Simulation summary

| crystal | space group | system | theory | remark | result |
|---|---|---|---|---|---|
| gaseous BMe(PH3) | - | name: methyl(phosphine)boron | B2GP-PLYP-D3(BJ)//ωB97X-D3(BJ) | not checked against measurements | VDE of the anion 0.39 eV |
| amorphous InGaZnO4 | - | In atom (bonded to 5 O; to 6 O without the defect; 2.42 Å from the defect) at an O vacancy holding two H (charge 0; as two H on metals; the missing O was bonded to 3 In and 1 Zn; nearest metals In at 2.1 Å, In at 2.3 Å, Zn at 2.3 Å, In at 2.4 Å and Zn at 2.9 Å) | HSE06 on r²SCAN geometries | such values missed their lab check, which had only other elements; a learned potential made the glass; includes a lasting rearrangement of the glass | ¹¹⁵In NQCC (C_Q) -175 MHz |
| α-quartz silica | P3₂21 | substitutional Ir on the Si site, overall spin moment 2 μB when the defect charge is -1, 1 μB when it is -2 | HISS | such values missed their lab check | vertical emission energy for recombination of a conduction band electron with the defect in charge state -1 0.55 eV; vertical photoionization energy for electron emission from charge state -2 2.94 eV; vertical photoluminescence energy for hole capture at charge -2 6.03 eV; vertical photoionization energy for hole emission from charge state -1 8.43 eV |
| gaseous Si(SiMe3)F2 | - | name: difluoro(trimethylsilyl)silicon | ωB97M-V//ωB97X-D3(BJ) | - | cation energy change on optimisation from the neutral molecule's geometry -0.98 eV; anion energy change on optimisation from the neutral molecule's geometry -0.61 eV |
| amorphous phase of Zr₂Al₂O₇ | - | reaction Al-O + HF → Al-F + H-O of one molecule with one Al-O bond, at one 1.76 Å bond selected for low product energy, attacked Al coordinated by 4 O, leaving O by 3 Al, Al–O–Al angles of 116° and 141° to the breaking bond | PBE0-D3(BJ) on r²SCAN+rVV10 geometries | the same calculation in r2SCAN+rVV10 missed its lab check on reaction energies; a learned potential made the glass; other bonds change too; the search is unsure in glasses with a metal; the molecule splits at another bond first; the attacked bond doesn't fully break | ΔE_rxn (vs. free molecule + empty glass, negative = favourable) -1.17 eV |
| reaction SiOF₂(g) + e⁻ → SiF₂⁺(g) + O(g) + 2e⁻ | - | - | CCSD(T)//ωB97X-D3(BJ) | not checked against measurements | 0 K thermochemical limit for the reaction 16.00 eV |
| BaPt | P6₃/mmc | - | r²SCAN + Boltzmann transport with electron-phonon scattering | this method missed its lab check on Hall coefficients for a constant mean free path; may not be converged | normal Hall coefficient at 295 K (low field along a, negative for n-type conduction) 17.6 ×10⁻¹⁰ m³/C; low-field ordinary Hall coefficient R_H at 295 K for B ∥ c 11.7 ×10⁻¹⁰ m³/C; directional mean of the ordinary Hall coefficient for ω_cτ ≪ 1 at 295 K (R_H < 0 for electrons) 15.6 ×10⁻¹⁰ m³/C; phonon-limited μ_H at 295 K (from directional averages) 56 cm2/V·s |
| amorphous HfO2 with 6.7 OH per nm² | - | reaction O-[C5H13O2Si]* + HfCp2Me2 → O-Hf(C5H5)2Me* + [C5H13O2Si]Me* (HfCp2Me2 = bis(cyclopentadienyl)dimethylhafnium) at a full inhibitor layer of trimethoxy(propyl)silane (bound by Si(nPr)(OMe)3 + H* → SiC5H13O2* + CH4O; 2.5 per nm²), less one molecule per cell,, 1.19 nm² cell | rev-vdW-DF2//r²SCAN+rVV10 | not checked against measurements; one patch of a glass that a learned potential made | reaction energy before product desorption, relative to the separated reactants -0.12 eV |
| elementary step CH₃O* + * → CH₃* + O* on RuAl(100) with Al termination | - | - | RPBE//rev-vdW-DF2 | not checked against measurements | ΔE_rxn (species adsorbed separately) -0.73 eV |
| NiSi₂ (nickel disilicide) | Fm3̄m | free-standing (111) nanofilm (thickness 1.24 nm), 12 atomic layers, Si termination top and bottom, bulk-truncated d_12(Si–Ni) = 0.78 Å | RPBE on rescaled r²SCAN geometries | not checked against measurements | E − E_bulk per atom at 0 K 0.120 eV atom⁻¹; effective surface energy γ_eff at 0 K (excess energy per nominal area) 0.88 J m-2 |
| decomposition of surface-bound MoCl₄ to surface-bound MoCl₃ and Cl on Mo(110) with 7.1 coadsorbed NH per nm² | - | supercell area of 1.12 nm² | RPBE//rev-vdW-DF2 | the layer rearranges into a higher form than its reference, and a lower one may exist; it may split as it lands; the layer has a lower arrangement that the search missed; the barrier may be far too high, as the path may not begin at the reactant's lowest pose; the search may have missed a lower arrangement of the layer | reaction barrier measured from the adsorbed reactant 0.61 eV |
| GaN:Be (P63mc, [Be] = 1.2×10²¹ cm⁻³, 2.78% of Ga sites) | - | regularly spaced neutral dopants, constrained to the pristine r2SCAN cell, no SO coupling | r2SCAN meta-GGA | not checked against measurements | free-hole density normalized to the dopant density (p/N_dop) 1 |
| the hcp Ru(0001) / about 10 Å of melt-quenched Ta3SiN2 / hcp Ru(0001) junction | - | the lowest in energy of 3 small samples, listed from the bottom up, close-packed rows parallel | GGA-PBEsol | the same calculation in r2SCAN missed its lab check; a learned potential made the glass | rigid work of separation at the weakest rigid cut 4.94 J m-2; relaxed work of separation at the weakest rigid cut 4.56 J m-2; rigid work of adhesion of the bottom Ru/Ta₃SiN₂ interface 4.94 J m-2; rigid-cut work of separation, Ta₃SiN₂/upper Ru 5.36 J m-2 |
| isolated slab with 6 metal-atom layers built from bulk P42/nmc HfO₂ in the (101) orientation | - | indexed on a 3.6 × 3.6 × 5.2 Å cell, bare, doped with 1 Ta for Hf and 1 N for O per 45 Å² cell, dopants in the second cation layer | r²SCAN+rVV10 | this method missed its lab check; includes the doped film's leaving its phase; the doped film is only metastable with the dopants in the middle | segregation energy from the film's middle (negative if favorable) -0.989 eV per Ta |
| B3 (zinc blende) Al₀.₆₇Sc₀.₃₃N substitutionally doped with 2.08 cation% Ti and 2.08 anion% C | - | zero pressure, one Al₃₁Sc₁₆TiCN₄₇ SQS | r²SCAN+rVV10 | not checked against measurements | a lattice parameter 4.540 Å |
| Al (aluminum) | Fm3̄m | Al vacancy | r2SCAN meta-GGA | not checked against measurements | migration volume ΔV_m 3.7 Å^3; attempt frequency from Vineyard theory 7.3 THz; magnitude of the imaginary frequency at the saddle point 3.7 THz |
| polar orthorhombic (Pca21) HfO₂ with Mg on 3.12% of the cation sites and compensating vacancies on 1.56% of the O sites | - | ε = -1% (biaxial), (001) film, Hf₃₁MgO₆₃ SQS supercell, uniform P reversal along the tetragonal-mediated path | r²SCAN+rVV10 | not checked against measurements | switching barrier E_b 72.5 meV per formula unit; energy of the polarization-reversed state with respect to the starting state, for a fixed dopant arrangement 10.5 meV per formula unit; ferroelectric polarization P_s along c, half of the total reversal 2P_s 53.1 μC/cm² |
| Cu adatom on free-standing 1L 1H-MoS₂ with one V_Mo point defect | - | at the top of the penetration barrier | r²SCAN+rVV10 | the saddle is unconfirmed | distance from the sheet's mid-plane 0.35 Å; electrons lost by Cu according to Bader charge analysis 0.61 e; local magnetic moment on the Cu atom from Hirshfeld partitioning 0.09 Bohr magnetons; total spin moment M_tot 1 Bohr magnetons; distance of closest approach between Cu and S atoms 2.29 Å; distance of closest approach between Cu and Mo atoms 2.87 Å |
| aqueous Si–N bond cleavage by H₃PO₄ at a Si(OH)-NH corner site of the Si₄(NH)₆ cage model of silicon nitride (other corners H-terminated) | - | extra explicit waters: 3, etchant: 1 M, mechanism: associative | ωB97M-V/C-PCM//B3LYP-D4 | this method missed its lab check | ΔG_RC relative to isolated reactants (T = 25 °C) -13.5 kJ mol⁻¹; first transition-state free energy referenced to the reactants at infinite separation (silicon–oxygen bond formation, 25 °C) -0.3 kJ mol⁻¹; Gibbs free energy of the intermediate (adduct) relative to the separated reactants at 25 °C -22.2 kJ mol⁻¹; relative free energy of TS2 at 25 °C (Si-N cleavage, separated reactants taken as zero) -16.5 kJ mol⁻¹; ΔG(separated reactants → product complex) at 25 °C -119.5 kJ mol⁻¹ |
| gas-phase reaction HfCl4 + SiH(OSiH3)3 → HfHCl3 + SiCl(OSiH3)3 | - | second reactant: a molecular model of a hydride; surface modeled: silica | PW6B95-D3(BJ)//ωB97X-D3(BJ) | not checked against measurements; the saddle lies below the separated products; another of the model's groups binds in the highest saddle, which may lie too low | enthalpic barrier at 298 K from infinitely separated reactants along the singlet reaction path 46.5 kJ mol⁻¹ |
| otherwise uncovered (110) surface of GaAs | - | reaction Ga(CH3)2* → GaCH3* + CH3* (decomposition of an adsorbed fragment; the group's CH3 moves to a surface Ga atom that is bonded to its site, and its Ga atom bonds to a surface As atom that is two bonds from its site) at two bonded surface atoms (Ga-CH3 and As-Ga(CH3)2), 1.35 nm² supercell | RPBE//r²SCAN+rVV10 | r2SCAN+rVV10 missed its lab check on barriers; a lower path may exist | E_a 0.61 eV; activation energy of the reverse reaction 0.39 eV |
| bare W(110) surface | - | ordered monolayer of the alcohol C12H26O (R-OH → RO* + ½ H2, R = dodecyl), 4.04 × 10¹⁴ molecules/cm², 2 per cell | rev-vdW-DF2 | not checked against measurements | energy of reaction per attached molecule starting from the unfunctionalised substrate and the gas (negative if downhill) -2.49 eV; reaction energy per unit area relative to the uncoated surface and gas-phase molecules (negative = favorable) -10.1 eV/nm²; WF of the uncoated surface 5.07 eV |
| interstitial C at the coincidence interface of Al-terminated θ-CuAl2(001) with Ti(0001) | - | areal solute density 1/1.08 nm⁻², commensurate 3:15 surface cells, θ = 15°, ε(Ti) = 0.1%, -3.6% | r2SCAN meta-GGA | not checked against measurements; an idealized interface, with no sites tried inside the Ti; the partner has distorted; the host has moments that may be an artifact; the interface was relaxed in a higher electronic state; the conductor would break within itself first | free surface segregation energy, bulk CuAl₂ interstitial site → CuAl₂ fracture surface (negative when surface-bound) -0.09 eV |
| gas-phase reaction InMe2(dmp) + NH3 → InMe2(NH2) + NMe2Pr | - | dmp: 3-dimethylaminopropyl | transition-state theory on r²SCAN-D4//PBE0-D3(BJ) | not checked against measurements; the barrier from the reactants' complex may be much higher | log10(k′/s⁻¹), with k′ the pseudo-first-order rate constant at 100 Pa co-reactant and 200 °C -8.3; log10(k′/s⁻¹), with k′ the pseudo-first-order rate constant at 100 Pa co-reactant and 300 °C -6.4; log10(k′/s⁻¹), with k′ the pseudo-first-order rate constant at 100 Pa co-reactant and 400 °C -5.1 |